rev-vdW-DF2 predicts that a sheet of monoclinic GaTe (C2/m) (1 layer) has an electron affinity of 3.80 eV.

SCAN+rVV10 predicts that HgCd4S3Te2 (010) (Cm) (t_film = 4.3 Å) has an electron affinity of 3.64 eV.

r2SCAN+D4 gives the (11-20) surface of SrHOI (P63mc) (10.5 Å film) an electron affinity of 1.56 eV.

PBEsol predicts that the (11-20) surface of SrHfSb2 (R-3m) (4.2 Å film) has an electron affinity of 3.45 eV.

LDA gives a sheet of ZrSe2Br2 (P-1) (2 layers) an electron affinity of 4.74 eV.

r²SCAN gives a free-standing 2D crystal of Hf3S3Se2Te an electron affinity of 4.86 eV.

PBEsol predicts that the (100) surface of HfTiS4 (P21) (11.6 Å film) has an electron affinity of 5.56 eV.

HSE06 predicts that FeTlBr3 (001) (Pnma) (t_film = 7.5 Å) has an electron affinity of 2.86 eV.

r2SCAN+D3(BJ)+SOC gives In3NP2 (110) (Cmc2_1) (t_film = 11.5 Å) an electron affinity of 4.35 eV.

PBEsol+D3 predicts that the (110) surface of NaBa2O6I (Fm-3m) (11.7 Å film) has an electron affinity of 2.92 eV.

PBEsol gives the (110) surface of PdAsO4 (I41md) (9.2 Å film) an electron affinity of 6.99 eV.

HSEsol gives Zn4CdS5 (100) (Imm2) (t_film = 7.7 Å) an electron affinity of 3.50 eV.

LDA predicts that MgCa2Se3 (100) (Immm) (t_film = 4.0 Å) has an electron affinity of 2.90 eV.

mBEEF gives AlGaNAs (100) (Pmn2_1) (t_film = 3.5 Å) an electron affinity of 3.52 eV.

LDA predicts that a free-standing 2D crystal of Sb4Se5S (remark: doubtful) has an electron affinity of 4.69 eV.

PBEsol gives the (111) surface of vacancy-ordered double perovskite K2TiCl6 (Fm-3m) (5.6 Å film) an electron affinity of 4.59 eV.

HSE06 gives the (11-20) surface of NaLi2LaP2 (P-3m1) (10.7 Å film) an electron affinity of 2.55 eV.

EV93 gives arsenopyrite-type FeAsSe (100) (t_film = 10.7 Å) an electron affinity of 4.26 eV.

OFR2 predicts that the (010) surface of PbGe2F6 (C2/m) (13.9 Å film) has an electron affinity of 2.33 eV.

LAK gives CoPTe (010) (Pca2_1) (t_film = 5.8 Å) an electron affinity of 4.26 eV.

r²SCAN gives AuAg3S2 (010) (Ibam) (t_film = 12.7 Å) an electron affinity of 3.46 eV.

r²SCAN gives LuFrS2 (11-20) (R-3m) (t_film = 9.9 Å) an electron affinity of 1.68 eV.

HISS predicts that the (100) surface of Pb5Se2Te3 (Immm) (8.9 Å film) (remark: doubtful: the cells may differ in a second way, such as a distortion that only some of them made, so their differences needn't come from the stated change) has an electron affinity of 3.61 eV.

PBEsol gives the (010) surface of Ca6SeTe5 (C2/m) (19.8 Å film) an electron affinity of 3.20 eV.

r2SCAN+rVV10 gives YLi2RbCl6 (11-20) (R-3) (t_film = 13.0 Å) an electron affinity of 2.44 eV.

rVV10 gives a sheet of ZrS2I2 (C2/m) (4 layers) an electron affinity of 4.82 eV.

r²SCAN predicts that a sheet of MnS2 has an electron affinity of 5.40 eV.

HISS gives a free-standing 2D crystal of V2CuF12 an electron affinity of 6.54 eV.

r2SCAN+D3(BJ)-ATM predicts that La2Sr2O5 (001) (Cmce) (t_film = 10.2 Å) has an electron affinity of 1.01 eV.

HLE17 predicts that the (100) surface of SrSnS2 (Pmn21) (10.4 Å film) has an electron affinity of 3.82 eV.

HSE06 predicts that SnGe3 (100) (C2) (d_slab = 10.4 Å, hydrogen termination) has an electron affinity of 3.50 eV.

HSE06 predicts that the (100) surface of Ag2CdSiTe4 (I-42m) (12.5 Å film) has an electron affinity of 4.33 eV.